DFT results

We ran LDA on a NbSiC₂(11-20) slab in P6₃mc (6.4 Å film) (remark: doubtful: it includes the strain energy of another functional's geometry) and found that its specific surface energy is 2.1 J/m^2.
When a Mo₂GeSi₃(010) slab in Amm2 (6.8 Å film) is calculated with PBEsol, the specific surface energy is 2.3 J/m^2.
When a PtZrGe(110) slab in F-43m (10.8 Å film) is calculated with PBEsol, the specific surface energy is 2.1 J/m^2.
We ran r2SCAN on a ZnCd₂Te₃(100) slab in Imm2 (8.9 Å film) and found that its specific surface energy is 0.3 J/m^2.
We ran PBEsol on a NiAs-type CuSn(10-10) slab (14.3 Å film) and found that its specific surface energy is 1.0 J/m^2.
When an Os₂LuSi₂(100) slab in I4/mmm (6.2 Å film) is calculated with r2SCAN (remark: doubtful: it includes the strain energy of another functional's geometry), the specific surface energy is 2.6 J/m^2.
When a TiHfGe₂Si₂(110) slab in F222 (4.3 Å film) is calculated with PBEsol, the specific surface energy is 1.5 J/m^2.
We ran PET-OMat-S (machine-learned potential) on a LaB₆(110) slab in Pm-3m (5.8 Å film) and found that its specific surface energy is 2.4 J/m^2.
When a B1 AlN(001) slab (18.2 Å film) is calculated with MACE-MPA-0 (machine-learned potential), the specific surface energy is 1.3 J/m^2.
When the (11-20) surface of Hf2Ti2CN3 in R-3m (7.8 Å film) is calculated with PET-MAD-S 1.6 (machine-learned potential), the specific surface energy is 3.2 J/m^2.
When a B20 RhGe(001) slab in P2₁3 (9.7 Å film) is calculated with r2SCAN (remark: doubtful: it includes the strain energy of another functional's geometry), the specific surface energy is 1.2 J/m^2.
When a trigonal Te(0001) slab (6.0 Å film) is calculated with PBE (remark: doubtful: it includes the strain energy of another functional's geometry), the specific surface energy is 0.1 J/m^2.
When an AuTlP₂(11-20) slab in R3m (4.0 Å film) is calculated with PET-MAD-S 1.6 (machine-learned potential), the specific surface energy is 0.4 J/m^2.
When a Mo₂AsP(100) slab in Pmn2₁ (8.3 Å film) is calculated with PBE, the specific surface energy is 1.7 J/m^2.
We ran MACE-MPA-0 (machine-learned potential) on the (111) surface of RhAl3 in Pm-3m (17.7 Å film) and found that its specific surface energy is 0.8 J/m^2.
When a WTaGe₂Si₂(010) slab in Amm2 (7.0 Å film) is calculated with PBEsol, the specific surface energy is 2.2 J/m^2.